{"compound": "Sc3NSe3", "space_group": "No. 189", "system": "+3% uniaxial strain along [11-20]", "method": "CHGNet 0.3.0 (machine-learned potential)", "strain energy Es [meV atom⁻¹]": 3.412, "longitudinal stress in uniaxial tension (+) or compression (−) [GPa]": 1.968}